Computed values

compound, space group, case, method, remark, result
B2 RhAl, Pm-3m, at 12 GPa, DFT-PBE, without LO-TO splitting, top optical phonon 316 cm-1
CdCoO2, "Pmc2_1, #26", -, PET-OMat-S (machine-learned potential), -, bulk modulus 106 GPa